## Y$_{4}$CN [Imma, No. 74]
LDA results
remark: doubtful: it includes the strain energy of another functional's geometry
ΔE$_{f}$: -0.91 eV atom⁻¹

## Y2ScN3 [P-3m1]
r²SCAN+SOC results
remark: doubtful: it includes the strain energy of another functional's geometry
ΔE$_{f}$: -2.00 eV atom⁻¹

## PtGeTe [Pca2$_{1}$, No. 29]
LDA results
remark: doubtful: it includes the strain energy of another functional's geometry
ΔE$_{f}$: -0.47 eV atom⁻¹

## CsHg2TlTeSe3 [P1]
PBEsol results
ΔE$_{f}$: -0.38 eV atom⁻¹

## VP2S6 [R3], sheet, 1 layer
r²SCAN+D3(BJ) results
ΔE$_{f}$: -0.50 eV atom⁻¹

## Ga$_{4}$CaO$_{7}$ [C2/c, No. 15]
r²SCAN+rVV10 results
remark: doubtful: it includes the strain energy of another functional's geometry
ΔE$_{f}$: -2.36 eV atom⁻¹

## Pt$_{3}$RhNb$_{4}$ [P4/mmm, No. 123]
SOGGA results
remark: doubtful: it includes the strain energy of another functional's geometry
ΔE$_{f}$: -0.60 eV atom⁻¹

## Hf$_{4}$NO [P2$_{1}$/c, No. 14]
LDA results
remark: doubtful: it includes the strain energy of another functional's geometry
ΔE$_{f}$: -1.80 eV atom⁻¹

## Ga$_{2}$PdCaGe [I4mm, No. 107]
HSE06 results
remark: doubtful: it includes the strain energy of another functional's geometry
ΔE$_{f}$: -0.67 eV atom⁻¹

## ordered Ga$_{2}$Te$_{2.5}$Se$_{0.5}$ [P1, No. 1]
PBEsol results
ΔE$_{f}$: -0.32 eV atom⁻¹

## ordered Fe$_{3}$Al$_{0.25}$Ga$_{0.75}$ [Imm2, No. 44]
PBEsol results
ΔE$_{f}$: -0.15 eV atom⁻¹

## CuAuSrGe$_{2}$ [I-4m2, No. 119]
PBEsol results
ΔE$_{f}$: -0.46 eV atom⁻¹

## SnCuNi$_{4}$ [C2/m, No. 12]
vdW-DF results
remark: doubtful: it includes the strain energy of another functional's geometry
ΔE$_{f}$: 0.08 eV atom⁻¹

## CuInSe$_{2}$ (copper indium selenide) [I-42m, No. 121]
MS2 results
ΔE$_{f}$: -0.33 eV atom⁻¹
experiment: CuInSe2 (I-42d): formation enthalpy = -200 kJ/mol

## Hf2ZrS3Se3 [P31m]
rev-vdW-DF2 results
remark: doubtful: it includes the strain energy of another functional's geometry
ΔE$_{f}$: -1.59 eV atom⁻¹

## Ga$_{3}$In$_{3}$STe$_{5}$ [Cm, No. 8], 2D sheet, 1-layer
LDA results
remark: doubtful: it includes the strain energy of another functional's geometry
ΔE$_{f}$: -0.31 eV atom⁻¹